VCrCl6, two-dimensional (2D) nanosheet by RPBE (remark: doubtful: the cell and its end members may not have kept one structure) → mixing energy relative to isostructural CrCl3 and VCl3 sheets 14.79 meV/atom